Simulation summary

With r2SCAN+rVV10, we obtain for Pca2₁ HfO$_2$ with 6.25% La on cation sites, compensated by vacancies on 1.56% of O sites ((111) film, biaxial strain ε = 0%, one Hf$_{30}$La$_2$O$_{63}$ quasirandom cell, lowest-lying unconstrained +P to −P path found, 32 f.u.) (remark: the saddle is unconfirmed) a volume per cation site (at the transition state) of 33.91 Å³ and a calculated band gap (at the transition state) of 4.6 eV.
With r2SCAN+rVV10, we obtain for wurtzite Al0.75Sc0.25N with Mg on 8.33% of the cation sites and Si on 8.33% of the cation sites (stress-free, one quasi-random Al28Sc12Si4Mg4N48 cell, lowest unconstrained path found for polarization reversal in 48 formula units) a volume per cation site (at the transition state) of 22.59 Å³, a c/a ratio (at the transition state) of 1.496 and a calculated band gap (at the transition state) of 2.9 eV.
Calculations on Nd-doped wurtzite AlN with Nd on 4.17% of cation sites (σ = 0, Al$_{46}$Nd$_2$N$_{48}$ SQS (one configuration), lowest path found for P reversal of 48 f.u., no constraint on the path) with r2SCAN+rVV10 (remark: 4f levels left out) yield a volume per cation site (at the transition state) of 21.89 Å³, a c/a ratio (at the transition state) of 1.629 and a calculated band gap (at the transition state) of 4.0 eV.
Calculations on polar orthorhombic (Pca21) Hf0.5Zr0.5O2 with Be on 3.12% of the cation sites and compensating vacancies on 1.56% of the O sites ((111) film at 0% biaxial strain, one quasi-random Zr16Hf15BeO63 cell, lowest unconstrained path found for polarization reversal in 32 formula units) with r2SCAN+rVV10 yield a volume per cation site (at the transition state) of 33.54 Å³ and a calculated band gap (at the transition state) of 4.4 eV.
With r2SCAN+rVV10, we obtain for wurtzite ZnO doped with Ga (4.17% of cation sites), charge-compensated by cation vacancies (2.08% of cation sites) (no applied stress, one quasirandom Zn$_{45}$Ga$_2$O$_{48}$ supercell, single-domain homogeneous reversal by way of the h-BN-type structure) a volume per cation site (at the transition state) of 22.36 Å³, a c/a ratio (at the transition state) of 1.311 and a calculated band gap (at the transition state) of 1.3 eV.
Calculations on wurtzite-type Al$_{0.67}$Sc$_{0.33}$N with zinc substituted on 2.08% and silicon on 2.08% of the cation sites (σ = 0, Al$_{30}$Sc$_{16}$SiZnN$_{48}$ SQS (one configuration), lowest path found for P reversal of 48 f.u., no constraint on the path) with r2SCAN+rVV10 yield a volume per cation site (at the transition state) of 23.20 Å³, a c/a ratio (at the transition state) of 1.510 and a calculated band gap (at the transition state) of 3.2 eV.
Calculations on polar Pca2₁ ZrO$_2$ with cation-site Sc and anion-site H fractions of 3.12% and 1.56% respectively (σ = 0, Zr$_{31}$ScO$_{63}$H SQS (one configuration), homogeneous P reversal through P4_2/nmc) with r2SCAN+rVV10 yield a volume per cation site (at the transition state) of 33.89 Å³ and a calculated band gap (at the transition state) of 4.5 eV.
With r2SCAN+rVV10, we obtain for antipolar orthorhombic (Pbca) HfO2 with La on 6.25% of the cation sites and H on 3.12% of the anion sites (stress-free, one quasi-random Hf30La2O62H2 cell) a volume per cation site of 33.48 Å³.
With r2SCAN+rVV10, we obtain for wurtzite Zn$_{0.67}$Mg$_{0.33}$O doped with Si (2.08% of cation sites), charge-compensated by cation vacancies (2.08% of cation sites) (no applied stress, one quasirandom Zn$_{30}$Mg$_{16}$SiO$_{48}$ supercell, single-domain homogeneous reversal by way of the h-BN-type structure) a volume per cation site (at the transition state) of 22.43 Å³, a c/a ratio (at the transition state) of 1.329 and a calculated band gap (at the transition state) of 1.7 eV.
Calculations on polar orthorhombic (Pca21) HfO2 with Gd on 6.25% of the cation sites and compensating vacancies on 1.56% of the O sites ((111) film at +3% biaxial strain, one quasi-random Hf30Gd2O63 cell, lowest unconstrained path found for polarization reversal in 32 formula units) with r2SCAN+rVV10 (remark: 4f levels left out) yield a volume per cation site (at the transition state) of 34.48 Å³ and a calculated band gap (at the transition state) of 4.0 eV.
Calculations on Ga,P co-doped antipolar orthorhombic Pbca Hf$_{0.5}$Zr$_{0.5}$O$_2$ with 9.38% Ga and 9.38% P on the cation sites (cell and ions relaxed to zero stress, single Hf$_{13}$Zr$_{13}$Ga$_3$P$_3$O$_{64}$ SQS cell) with r2SCAN+rVV10 yield a volume per cation site of 33.11 Å³.
With r2SCAN+rVV10, we obtain for B/Y co-doped rocksalt AlN with 8.33% B and 8.33% Y on the cation sites (cell and ions relaxed to zero stress, single Al$_{40}$B$_4$Y$_4$N$_{48}$ SQS cell) a volume per cation site of 17.89 Å³.
Calculations on the antipolar Pbca phase of HfO$_2$ with Na substituted on 6.25% of the cation sites and 4.69% of the O sites vacant for charge compensation (cell and ions relaxed to zero stress, single Hf$_{30}$Na$_2$O$_{61}$ SQS cell) with r2SCAN+rVV10 yield a volume per cation site of 33.13 Å³.
Calculations on polar orthorhombic (Pca21) ZrO2 with Gd on 12.5% of the cation sites and F on 6.25% of the anion sites (stress-free, one quasi-random Zr28Gd4O60F4 cell, uniform polarization reversal through the tetragonal structure) with r2SCAN+rVV10 (remark: the tetragonal structure is distorted; 4f levels left out) yield a volume per cation site (at the transition state) of 34.99 Å³ and a calculated band gap (at the transition state) of 4.5 eV.
With r2SCAN+rVV10, we obtain for layered hexagonal (held flat) Zn0.67Mg0.33O with La on 12.5% of the cation sites and compensating vacancies on 6.25% of the cation sites (stress-free, one quasi-random Zn23Mg16La6O48 cell) a volume per cation site of 23.89 Å³ and a c/a ratio of 1.287.
With r2SCAN+rVV10, we obtain for Pca2₁ HfO$_2$ with 6.25% Sc on cation sites, compensated by vacancies on 1.56% of O sites ((111)-oriented film at +1% epitaxial strain, biaxial, one Hf$_{30}$Sc$_2$O$_{63}$ special quasirandom structure, uniform switching in which polar layers become spacers and vice versa) (remark: another path to the same state is lower) a volume per cation site (at the transition state) of 34.85 Å³ and a calculated band gap (at the transition state) of 4.2 eV.
Calculations on the antipolar Pbca phase of HfO$_2$ with Er substituted on 6.25% of the cation sites and 1.56% of the O sites vacant for charge compensation (polar-phase (111) in-plane lattice, ε$_∥$ = -2%, this phase in its lowest-energy epitaxial orientation, single quasirandom Hf$_{30}$Er$_2$O$_{63}$ supercell) with r2SCAN+rVV10 yield a volume per cation site of 32.55 Å³ and a mean in-plane stress (positive if tensile) of -8.1 GPa.
With r2SCAN+rVV10, we obtain for HfO$_2$ (polar orthorhombic, No. 29) doped with Mg and Mo on 3.12% and 3.12% of the cation sites respectively (σ = 0, Hf$_{30}$MgMoO$_{64}$ SQS (one configuration), lowest path found for P reversal of 32 f.u., no constraint on the path) a volume per cation site (at the transition state) of 33.18 Å³ and a calculated band gap (at the transition state) of 2.5 eV.
With r2SCAN+rVV10, we obtain for wurtzite GaN with Zn on 16.7% of the cation sites and Ti on 16.7% of the cation sites ((0001) film at +2% biaxial strain, one quasi-random Ga32Zn8Ti8N48 cell, uniform polarization reversal through the layered hexagonal structure) a volume per cation site (at the transition state) of 22.05 Å³, a c/a ratio (at the transition state) of 1.452 and a calculated band gap (at the transition state) of 1.2 eV.
Calculations on polar orthorhombic (Pca21) HfO2 with Y on 6.25% of the cation sites and W on 3.12% of the cation sites (stress-free, one quasi-random Hf29Y2WO64 cell, uniform polarization reversal with the polar and spacer layers swapping roles) with r2SCAN+rVV10 (remark: another path to the same state is lower) yield a volume per cation site (at the transition state) of 35.51 Å³ and a calculated band gap (at the transition state) of 3.4 eV.
Calculations on polar orthorhombic (Pca21) Hf0.5Zr0.5O2 with Ba on 3.12% of the cation sites and compensating vacancies on 1.56% of the O sites ((001) film at -1% biaxial strain, one quasi-random Zr16Hf15BaO63 cell, uniform polarization reversal through the tetragonal structure) with r2SCAN+rVV10 yield a volume per cation site (at the transition state) of 33.46 Å³ and a calculated band gap (at the transition state) of 4.3 eV.
With r2SCAN+rVV10, we obtain for polar orthorhombic (Pca21) Hf0.5Zr0.5O2 with Eu on 12.5% of the cation sites and compensating vacancies on 3.12% of the O sites (stress-free, one quasi-random Hf14Zr14Eu4O62 cell) a volume per cation site of 34.49 Å³ and a mean polar displacement of the anions from their fluorite sites of 0.239 Å.
With r2SCAN+rVV10, we obtain for polar orthorhombic (Pca21) HfO2 with Gd on 12.5% of the cation sites and compensating vacancies on 3.12% of the O sites ((111) film at -2% biaxial strain, one quasi-random Hf28Gd4O62 cell, uniform polarization reversal with oxygen crossing the cation planes, through Pbcm) (remark: 4f levels left out) a volume per cation site (at the transition state) of 32.93 Å³ and a calculated band gap (at the transition state) of 3.7 eV.
Calculations on polar orthorhombic (Pca21) HfO$_2$ with Ce on 6.25% of the cation sites ((001) film, +3% biaxial strain, Hf$_{30}$Ce$_2$O$_{64}$ SQS cell, homogeneous polarization switching via Pbcm with O crossing the cation planes) with r2SCAN+rVV10 yield a volume per cation site (at the transition state) of 33.66 Å³ and a calculated band gap (at the transition state) of 1.8 eV.
Calculations on Pca2₁ Hf$_{0.75}$Zr$_{0.25}$O$_2$ with 3.12% Ca on cation sites, compensated by vacancies on 1.56% of O sites (no applied stress, one quasirandom Hf$_{23}$Zr$_8$CaO$_{63}$ supercell, single-domain homogeneous reversal, Pbcm-mediated, O crossing from one side of the cation planes to the other) with r2SCAN+rVV10 yield a volume per cation site (at the transition state) of 32.73 Å³ and a calculated band gap (at the transition state) of 3.8 eV.
With r2SCAN+rVV10, we obtain for Pca2₁ HfO$_2$ with 6.25% Sr on cation sites, compensated by vacancies on 3.12% of O sites ((001) film, -2% biaxial strain, Hf$_{30}$Sr$_2$O$_{62}$ SQS cell, homogeneous polarization switching via Pbcm with O crossing the cation planes) a volume per cation site (at the transition state) of 32.60 Å³ and a calculated band gap (at the transition state) of 3.8 eV.
With r2SCAN+rVV10, we obtain for Hf$_{0.5}$Zr$_{0.5}$O$_2$ (polar orthorhombic, No. 29) doped with Ca and Ta on 6.25% and 12.5% of the cation sites respectively (mechanically free, single SQS configuration Hf$_{13}$Zr$_{13}$Ta$_4$Ca$_2$O$_{64}$, uniform polarization flip, spacer layers turn polar and polar layers turn into spacers) a volume per cation site (at the transition state) of 34.00 Å³ and a calculated band gap (at the transition state) of 3.9 eV.
With r2SCAN+rVV10, we obtain for Sn-doped antipolar orthorhombic Pbca ZrO$_2$ with 6.25% of the cation sites occupied by Sn (polar-phase (001) in-plane lattice, ε$_∥$ = -2%, this phase in its lowest-energy epitaxial orientation, single quasirandom Zr$_{30}$Sn$_2$O$_{64}$ supercell) a volume per cation site of 33.68 Å³ and a mean in-plane stress (positive if tensile) of 0.8 GPa.
Calculations on wurtzite AlN doped with Si (6.25% of cation sites), charge-compensated by cation vacancies (2.08% of cation sites) ((0001) film, biaxial strain ε = +1%, one Al$_{44}$Si$_3$N$_{48}$ quasirandom cell, lowest-lying unconstrained +P to −P path found, 48 f.u.) with r2SCAN+rVV10 yield a volume per cation site (at the transition state) of 21.11 Å³, a c/a ratio (at the transition state) of 1.597 and a calculated band gap (at the transition state) of 3.3 eV.
With r2SCAN+rVV10, we obtain for wurtzite AlN with Ca on 8.33% of the cation sites and Hf on 8.33% of the cation sites ((0001) film at +2% biaxial strain, one quasi-random Al40Ca4Hf4N48 cell, uniform polarization reversal through the layered hexagonal structure) a volume per cation site (at the transition state) of 20.50 Å³, a c/a ratio (at the transition state) of 1.358 and a calculated band gap (at the transition state) of 2.2 eV.